First-principles data

crystal, symmetry, case, theory, E_surf [J/m²]
Er4Zr3O12(01-2) surface, P-1, -, r2SCAN, 1.05
Y2InSn3(102) surface, Amm2, -, r2SCAN, 0.86
GdPdAl, Pnma, (112) surface, r2SCAN, 1.32
orthorhombic Sr2Si, Pnma, (011) surface, r2SCAN, 0.64
La8Sn5Bi(130) surface, I-4, -, r2SCAN+rVV10, 1.05
Zr2Zn, I4/mmm, (103) surface, r2SCAN, 1.67
Hg4In5Se(10-1) surface, R-3m, -, r2SCAN+rVV10, 0.54
ThFe2Co3, Cmmm, (201) surface, r2SCAN, 1.85
La3Ni3Sn4(111) surface, I-43d, treated as non-magnetic, r2SCAN, 1.00
Tb2MgGe2, P4/mbm, (310) surface, PBEsol, 1.35
W3Cr5(102) surface, Amm2, -, r2SCAN, 3.24
Sc5Zr5Ga6(011) surface, Amm2, -, r2SCAN, 1.73
WMnB2, Amm2, (015) surface, r2SCAN, 3.26
MgHg2CdSe4(001) surface, I-42m, -, r2SCAN+rVV10, 0.28
BaAu2Bi2(110) surface, P21/m, -, r2SCAN, 0.48
Mg16Hf7NbO32(11-1) surface, C2/m, -, r2SCAN, 1.29